{"compound": "Hg2SSe", "space_group": "R3m", "method": "DFT (LDA)", "remark": "doubtful: it includes the strain energy of another functional's geometry", "ΔH_f [eV/atom]": -0.24}
{"compound": "CaMnOS", "space_group": "Pmmm, #47", "method": "DFT-PBE", "ΔH_f [eV/atom]": -1.48}
{"compound": "HgPbSe2", "space_group": "P3m1, #156", "method": "MACE-MPA-0 (machine-learned potential)", "ΔH_f [eV/atom]": -0.30}
{"compound": "PbHgS2", "space_group": "P3m1, #156", "method": "PET-OMat-S+D3(BJ) (machine-learned potential)", "ΔH_f [eV/atom]": -0.20}
{"compound": "In5AlP2As4", "space_group": "Cm, #8", "method": "DFT-PBE", "ΔH_f [eV/atom]": -0.27}
{"compound": "SnMoS4", "space_group": "P-6m2", "method": "optB88-vdW", "remark": "doubtful: it includes the strain energy of another functional's geometry", "ΔH_f [eV/atom]": -0.48}
{"compound": "Ca2Pb (dicalcium plumbide)", "space_group": "Fm-3m, #225", "method": "DFT (LDA)", "ΔH_f [eV/atom]": -0.61, "measured": "Ca2Pb (Pnma): formation enthalpy = -215.6 kJ/mol"}
{"compound": "AlPt", "space_group": "R-3m", "method": "DFT-PBE", "ΔH_f [eV/atom]": -0.79, "measured": "AlPt (P213): formation enthalpy = -47.95 kcal/mol, or -1.04 eV/atom (298 K)"}